uncovered TiN(100) compared with amorphous SiO2 having an OH density of 4.1 nm⁻², initial uptake of (1-ethyl-1,4-cyclohexadiene)(ethylbenzene)ruthenium after the inhibitor pyridine (100 Pa; a full layer wherever it stays), precursor partial pressure 10 Pa
functional: transition-state theory on rev-vdW-DF2//r²SCAN+rVV10 (no better than guessing on published processes)
remark: this method missed its lab check on sticking probabilities; first steps on ideal surfaces, not a film's selectivity; one patch of a glass that a learned potential made; the limits are for a further step that takes 1 s or no time; the reference surface relaxed to a lower form; the slab has a lower form; this approach missed its lab check on selectivity; uptake on SiO2 is rough; uptake on TiN(100) may be too low
lower limit of lg(r_TiN(100)/r_SiO2) at 150 °C: -73.6
lower limit of lg(r_TiN(100)/r_SiO2) at 250 °C: -59.5
lower limit of lg(r_TiN(100)/r_SiO2) at 350 °C: -49.8
upper bound of the log10 uptake-rate ratio of TiN(100) to SiO2 at 150 °C: -67.5
upper bound of the log10 uptake-rate ratio of TiN(100) to SiO2 at 250 °C: -51.7
upper bound of the log10 uptake-rate ratio of TiN(100) to SiO2 at 350 °C: -42.6